Calculated properties

Within r2SCAN, an interstitial tin impurity in amorphous hydrogenated silicon-rich nitride (SiN:H, 13% H) (charge state +2, ground-state site in each structural model, averaged over models) (remark: this method missed its lab check; the glass is a bond-switching model) is found to have a first-neighbour distance of the Sn atom of 2.33 Å.